Computed values

When the reaction O-H* + Mo(cht)(CO)3 → O-Mo(CO)3(cht·H)* (Mo(cht)(CO)3 = tricarbonyl(cycloheptatriene)molybdenum) at a full inhibitor layer of acetic acid (bound by AcOH + OH* → C2H3O2* + H2O; 3.4 per nm²) on amorphous SiO2 with 4.1 OH per nm² (1.45 nm² cell) is calculated with r2SCAN+rVV10 (remark: one patch of a glass that a learned potential made; the slab has a lower form), the Bader charge of the reacting O atom at the transition state is -1.52 e, the Bader charge of the reacting H atom at the transition state is 0.41 e, the Bader charge of the reacting Mo atom at the transition state is 1.39 e and the Bader charge of the reacting C atom at the transition state is -0.27 e.

We ran r²SCAN on N on O's site in amorphous InGaZnO4 (at an O site originally bonded to Ga at 1.92 Å, Zn at 1.94 Å, Zn at 1.99 Å, Zn at 2.06 Å, Fermi level at the conduction band minimum, against ½N2 and ½O2) (remark: a learned potential made the glass; not checked against measurements, and a related check on crystals missed; a single hole may be bound too weakly; one site in one model) and found that its E$_f$ (q = 0) is 4.63 eV.